Simulation summary

With transition-state theory on RPBE//r2SCAN+rVV10, we obtain for the reaction O-ZnEt* + H2O → O-Zn(OH)* + C2H6 (co-reactant's ligand exchange; following O-H* + ZnEt2 → O-ZnEt* + C2H6; the grafted Zn is bonded to one O and one OH of the surface) on hydroxylated bixbyite In2O3(111) with 3.4×10¹⁴ cm⁻² bridging OH groups (in-plane supercell area 1.78 nm²) (remark: r2SCAN+rVV10 missed its lab check on barriers) a log10 of the rate constant of crossing the barrier in s⁻¹ (from the adsorbed state, 300 °C) of -0.2 and a log10 of the rate constant of crossing the barrier in s⁻¹ (from the adsorbed state, 400 °C) of 1.8.
Calculations on Si(OH)3–OSiH3 + H2O (aqueous Si–O cleavage, SiO2 cluster model) (associative pathway in pure water, 6 extra explicit H2O) with PBE0-D3(BJ)/SMD//B3LYP-D4 (remark: this method missed its lab check; the change with temperature is unreliable) yield a log10 of the Eyring rate per bond in s⁻¹ (80 °C, in pure water) of 0.4 and a log10 of the Eyring rate per bond in s⁻¹ (160 °C, in pure water) of 0.6.
Calculations on a surface O atom (bonded to Zn and 2 Ga, and to Zn of the adsorbate; 0.6 Å below the adsorbate-free surface's top heavy atom) beside the adsorbed product of the step O-H* + ZnEt2 → O-ZnEt* + C2H6 on non-crystalline InGaZnO4 carrying 6.9 OH per nm² of surface (adsorbed at a surface density of 0.86 × 10¹⁴ per cm²) with PBEsol ΔSCF on r2SCAN+rVV10 geometries (remark: its lab check passed, but had no case like this; one small patch, and a learned potential made the glass; the surface is metastable, as it has a lower form; the product may have lower forms) yield a core-level O 1s binding energy (from the vacuum level of the adsorbate-free surface, calibrated to one measured line) of 535.50 eV and a core-level O 1s binding-energy shift (relative to the substrate's own line) of 0.85 eV.
Calculations on an In atom (bonded to 6 O; to 5 O without the defect; 3.36 Å from the defect) at an O vacancy holding two H (charge 0; as two H on metals; the missing O was bonded to 3 In and 1 Ga; nearest metals Ga at 1.9 Å, In at 2.3 Å, In at 2.3 Å, In at 2.4 Å and In at 3.5 Å) in amorphous In-Ga-Zn oxide (In:Ga:Zn = 5:1:3) with r²SCAN (remark: not checked against measurements; a learned potential made the glass; with the core hole its sign may differ) yield an initial-state In 1s binding-energy shift (relative to its element's mean in the defect-free film) of -0.49 eV and an initial-state In 1s binding-energy shift (relative to the same atom without the defect) of -0.41 eV.
With r2SCAN+rVV10, we obtain for H2 adsorbed on a full inhibitor layer of benzaldehyde (bound by benzaldehyde → C7H5O* + ½ H2; 2.0 per nm²) on W(110) (clean surface) (in-plane cell area 1.48 nm²) (remark: this method missed its lab check on layers' densities and losses) a molecular adsorption energy (negative if bound) of -0.13 eV.
Calculations on tetragonal (P42/nmc) HfO2 doped with 6.25 at.% Si (cation basis) (zero external stress, random alloy modelled by one Hf30Si2O64 SQS) with HSE06 on r2SCAN+rVV10 geometries (remark: not checked against measurements; the tetragonal cell is distorted, and is tetragonal only on average) yield a highest filled level relative to the polar Pca21 phase's (aligned at the anions) of -0.07 eV and a lowest empty level relative to the polar Pca21 phase's (aligned at the anions) of 0.09 eV.
With HSE06, we obtain for aluminum replacing silicon in 4H-SiC (P63mc) (at the h site of Si, total magnetic moment 1 μ_B for q = 0 and 0 μ_B for q = -1) (remark: such values missed their lab check) an emission width at 0 K (electron capture at charge 0) of 0.36 eV.
With optB88-vdW//rev-vdW-DF2, we obtain for the reaction cyclo[CCHCHCHCHCH]* → cyclo[CCCHCHCHCH]* + H* on Mo/Si-terminated tetragonal MoSi2(110) (remark: not checked against measurements) a reaction energy (each species adsorbed separately) of -0.32 eV.
With r²SCAN, we obtain for orthorhombic ScOs3B4 (Cmcm) (structure optimized with r2SCAN, axes chosen so that b > c > a) a ballistic conductance per area (across the (111) plane) of 0.309 ×10¹⁵ S/m².
Calculations on butanal adsorbed on amorphous SiO2 with 2.1 OSiMe3 and 2.1 OH per nm² (coverage 0.69 per nm², reacted: C5H11O (with CH3 from the surface, on Si)) with RPBE-D3//r2SCAN+rVV10 (remark: not checked against measurements; one small patch, and a learned potential made the glass; the surface is metastable, as it has a lower form; other products may be lower) yield a reactive adsorption energy from the gas (negative if exothermic) of -1.57 eV.
Calculations on an O atom (neighbours Ga at 1.90 Å (which has 5 O), Ga at 2.01 Å (5 O), In at 2.17 Å (6 O), Ga at 2.19 Å (5 O); 2.4 Å from the defect) at an O vacancy (charge +2; the missing O was bonded to 1 In and 2 Ga; nearest metals In at 2.1 Å, Ga at 2.3 Å, Ga at 2.5 Å, Ga at 2.6 Å and Ga at 3.5 Å) in amorphous In-Ga-Zn oxide (In:Ga:Zn = 2:3:1) with HSE06 ΔSCF on r2SCAN geometries (remark: not checked against measurements; a learned potential made the glass; without the cell's charged background, about 0.2 eV higher per unit of positive charge) yield a core-level O 1s binding-energy shift (relative to its element's mean in the defect-free film) of 0.02 eV.
Calculations on a Ga atom (neighbours O at 1.86, 1.86 and 1.87 Å; nearest metal Zn at 2.96 Å; 1.63 Å from the defect) with the most spin in its sphere at an O vacancy (charge +1; the missing O was bonded to 2 Ga and 1 Zn; nearest metals Ga at 1.6 Å, Zn at 2.0 Å, Ga at 2.9 Å, Zn at 3.0 Å and Ga at 3.4 Å) in amorphous Ga-Zn-O with Ga:Zn = 1:5 with LAK on r2SCAN geometries (remark: not checked against measurements; a learned potential made the glass; the isotropic part lacks core polarization; this form is never the stable one in HSE06) yield an isotropic ⁶⁹Ga hyperfine coupling of 1983 MHz, a principal ⁶⁹Ga hyperfine value (smallest in size) of 1909 MHz, a principal ⁶⁹Ga hyperfine value (middle in size) of 1912 MHz and a principal ⁶⁹Ga hyperfine value (largest in size) of 2129 MHz.
Calculations on gaseous IrI2 with PBE0-D3(BJ) (remark: spin-orbit coupling is treated only roughly) yield an energy of the broken-symmetry doublet relative to the quartet of 49.4 kJ/mol.
Calculations on the gas-phase dissociative ionization e⁻ + CH2(SiH3)2 → SiH3CH2SiH2 + H⁺ + 2 e⁻ (parent molecule: 1,3-disilapropane) with r2SCAN-D4//ωB97X-D3(BJ) (remark: not checked against measurements) yield a thermochemical threshold energy at 0 K of 17.31 eV.
With PBEsol, we obtain for interstitial F in a stack of orthorhombic Hf0.5Zr0.5O2 between TiN(111) electrodes (1.1 Å from the terminating plane of the electrode at interface 1, density per area 6.3×10¹³ cm⁻²) (remark: one site in one model; the oxide holds a little charge at the Fermi level; only its sign was checked against measurements) a shift of the electron barrier (positive if the effective work function rises) of 0.00 eV.
With PBE0-D3(BJ)//ωB97X-D3(BJ), we obtain for gaseous SbOCl2 (name: dichlorooxoantimony) (remark: not checked against measurements) a vertical ionization energy of 10.55 eV, an adiabatic ionization energy (the cation is rearranged) of 9.33 eV, a vertical electron affinity of 3.45 eV, an adiabatic electron affinity of 3.94 eV and an anion vertical detachment energy of 4.24 eV.